Simulation summary

Y2Se3 [R-3c], on the lattice of Sc2Se3 by r2SCAN meta-GGA (remark: without LO-TO splitting) -> top zone-centre optical mode 275 cm^-1
ScKTe2 [P-3m1] by PET-OMat-S (machine-learned potential) (remark: without LO-TO splitting) -> top zone-centre optical mode 235 cm^-1